First-principles data

[r2SCAN with HSE06 band edges] chalcopyrite CuBSe2, Cu self-interstitial (Cu_i), Δμ at the growth limit of lowest defect ΔH_f: formation energy with the Fermi level at midgap = 2.75 eV
[r2SCAN with HSE06 band edges] Ca2Ge7O16 (space group P-4b2), missing Ca atom (v_Ca), Δμ at the growth limit of lowest defect ΔH_f (remark: further charges may be stable): formation energy with the Fermi level at midgap = 3.40 eV